Computed values

Q: What does r2SCAN molecular dynamics give for the recoil ejection of CuCl from the surface of Cl/Cu(100) at a coverage of 1.0 atoms/nm² (single trajectory, E_recoil = 5.193 eV, whole-group kick of CuCl (shared ligands counted) outward along the surface normal, 8 Cu-Cu + 3 Cl-Cu anchoring bonds, Cu depth 1.67 Å below the highest atom, 1.01 nm² cell at 0 K)?
A: The magnetic moment within the CuCl's atomic spheres (at 186.65 fs) is 0.00 μB.